Calculated properties

crystal, system, theory, Al-F distance (bond that the reaction forms) [Å], Al-F Mayer bond order (bond that the reaction forms)
"reactant-side complex (gas-phase ligand exchange, HfH3F + AlH3 → HfH4 + AlH2F)", spin singlet, ωB97X-D3(BJ), 4.01, 0.00